Q: What does HISS+SOC give for the (100) surface of LaZnSi (I-4m2) (4.2 Å film)?
A: The ionization potential (IP) is 2.95 eV.

Task: estimate the LDA result for an atomically thin sheet of CoSeBr (C2/m) (1-layer).
Answer: ionization potential (IP) 5.27 eV

Q: What does HISS give for the (110) MgSO4 surface (I4_1/amd) (9.3 Å thick film)?
A: The ionization potential (IP) is 10.04 eV.

Q: What does GGA-PBEsol give for the (110) Lu2Ge2O7 surface (C2/m) (10.7 Å thick film)?
A: The ionization potential (IP) is 6.84 eV.

Q: What does r2SCAN+D4 give for the (100) ZnMg2S2Se surface (Cmc2_1) (11.9 Å thick film)?
A: The ionization potential (IP) is 6.20 eV.

Q: What does r2SCAN+rVV10+SOC give for the (11-20) surface of Pb2SnSTe2 (P3m1) (4.4 Å film)?
A: The ionization potential (IP) is 4.88 eV.

Q: What does GGA-PBEsol give for the (010) double perovskite TaAlCa2O6 surface (8.1 Å thick film)?
A: The ionization potential (IP) is 5.95 eV.

Task: estimate the r2SCAN+D3(BJ) result for an atomically thin sheet of Sb6S4Te5 (Cm) (2 monolayers) (remark: doubtful).
Answer: ionization potential (IP) 4.96 eV

Q: What does HISS give for the (11-20) TlOsO3 surface (R-3) (10.9 Å thick film)?
A: The ionization potential (IP) is 4.72 eV.

Q: What does GGA-PBEsol give for the (001) surface of Ra2GeO4 (I4/mmm) (13.3 Å film)?
A: The ionization potential (IP) is 2.90 eV.

Q: What does r²SCAN give for the (001) scheelite-type TcCsO4 surface (I4_1/a) (7.0 Å thick film)?
A: The ionization potential (IP) is 7.51 eV.

Q: What does r²SCAN give for the (100) Al2In3AsSb4 surface (C2) (5.0 Å thick film)?
A: The ionization potential (IP) is 4.88 eV.

Q: What does GGA-PBEsol give for the (100) surface of BeCN2 (I-4m2) (5.9 Å film)?
A: The ionization potential (IP) is 6.07 eV.

Q: What does r²SCAN give for the (010) surface of Pb4SnS4Se (Imm2) (8.9 Å film)?
A: The ionization potential (IP) is 4.38 eV.

Task: estimate the vdW-DF-cx result for the (010) ZnCdSSe surface (Pm) (6.0 Å thick film).
Answer: ionization potential (IP) 5.91 eV

Task: estimate the HSE12s result for neutral Te on the Se site in a sheet of ordered InTe0.5Se0.5 (36-atom supercell) (remark: doubtful).
Answer: ionization potential (IP) 6.18 eV

Task: estimate the LDA result for an atomically thin sheet of ZrF4.
Answer: ionization potential (IP) 10.17 eV

Task: estimate the optB88-vdW result for an atomically thin sheet of Zr2HfS6 (R-3) (2 monolayers).
Answer: ionization potential (IP) 6.71 eV

Q: What does r2SCAN+D4 give for the (11-20) GaIn3PAs3 surface (P3m1) (6.3 Å thick film)?
A: The ionization potential (IP) is 5.50 eV.

Q: What does HISS give for the (010) ordered Mg0.5Zn0.5S surface (Pnma) (5.5 Å thick film)?
A: The ionization potential (IP) is 6.62 eV.

Task: estimate the LDA result for an atomically thin sheet of BiYO2I2 (P4mm) (2 monolayers) (remark: doubtful).
Answer: ionization potential (IP) 6.35 eV

Task: estimate the LDA result for the (010) InScLa2O6 surface (P2_1/c) (8.5 Å thick film).
Answer: ionization potential (IP) 5.97 eV

Task: estimate the r²SCAN result for the (11-20) Au2Ca2PSb surface (P3m1) (4.4 Å thick film).
Answer: ionization potential (IP) 3.69 eV

Task: estimate the TASK result for an atomically thin sheet of At2Br (C2) (4 monolayers).
Answer: ionization potential (IP) 6.22 eV

Q: What does vdW-DF3-opt2 give for the (001) ZrZn2F8 surface (C2/m) (8.5 Å thick film)?
A: The ionization potential (IP) is 8.61 eV.

Task: estimate the r²SCAN result for the (100) Li2KF3 surface (I4/mmm) (3.8 Å thick film).
Answer: ionization potential (IP) 7.53 eV

Task: estimate the TASK result for the (11-20) Ce2N2Se surface (P-3m1) (5.8 Å thick film).
Answer: ionization potential (IP) 4.06 eV

Task: estimate the LDA result for the (001) ordered Ge0.5Si0.5O2 surface (P-42_1m) (5.6 Å thick film).
Answer: ionization potential (IP) 8.28 eV

Q: What does PBEsol+D3 give for an atomically thin sheet of SiP2?
A: The ionization potential (IP) is 5.77 eV.

Q: What does r2SCAN+SOC give for the (11-20) TlCsTe surface (P3m1) (12.4 Å thick film)?
A: The ionization potential (IP) is 3.79 eV.

Q: What does LDA give for the (010) surface of InGa3N2As2 (Cm) (5.4 Å film)?
A: The ionization potential (IP) is 5.11 eV.

Q: What does r2SCAN+D3(BJ) give for the (100) K2HOCl surface (P2_1/m) (12.1 Å thick film)?
A: The ionization potential (IP) is 4.66 eV.